DFT results

antifluorite Rb2Se in Fm-3m
functional: LAK
mass density: 3.20 g/cm^3
expt.: density 3.22 g/cm³

MoGeBi in P4/nmm, no. 129
functional: r2SCAN+rVV10
E_form: 0.2 eV per atom

AlNb2N3 in R-3m
functional: r²SCAN
net spin moment: 0.0 μB per atom

Bi2O5 in C2/c, no. 15, no spin
functional: r2SCAN+rVV10
mass density: 8.90 g/cm^3
cohesive energy per atom: 3.57 eV per atom
DOS at E_F: 0.036 per eV per atom

RbPO3 in Cmcm, no. 63
functional: an optimally tuned hybrid (PBE-based)
optimally tuned short-range exact-exchange fraction: 36.9 %
⟨r²⟩ − ⟨r⟩² of the Wannier function used for tuning: 0.88 Å²

FeAl12 in Im-3, no. 204
functional: PBEsol+DMFT at 600 K with a fixed double counting, paramagnetic
band gap of the paramagnetic state from DMFT: 0.0 eV
mass enhancement m*/m from DFT+DMFT: 1.11
Sommerfeld coefficient γ per formula unit from DMFT: 11.2 mJ/(mol K²)
DMFT local moment μ_loc (instantaneous): 1.75 μ_B
long-lived local magnetic moment (DMFT): 0.18 μ_B

Zr9CoPd8CuPb9(110) surface in I-4m2, no. 119
functional: r²SCAN
specific surface energy: 1.4 J m⁻²

Li4SnTe4 in Aea2, no. 41
functional: HSEsol
E_form: -0.8 eV per atom

Y6Rh5Cu in Cmmm, (041) surface
functional: r²SCAN
specific surface energy: 1.4 J m⁻²

post-perovskite MgGeO3 in Cmcm, no. 63
functional: r²SCAN
mass density: 5.29 g/cm^3
energy relative to the most stable decomposition products: 140 meV atom⁻¹
cohesive energy per atom: 5.03 eV per atom
expt.: MgGeO3 (ilmenite, R-3): density 4.97 g/cm³

Ga2SiN3 in Pmc21, no. 26
functional: r²SCAN
mass density: 5.04 g/cm^3
energy relative to the most stable decomposition products: 84 meV atom⁻¹
cohesive energy per atom: 4.90 eV per atom

Mo5Mn6Si8 in Pnma, (100) surface
functional: r²SCAN
specific surface energy: 2.1 J m⁻²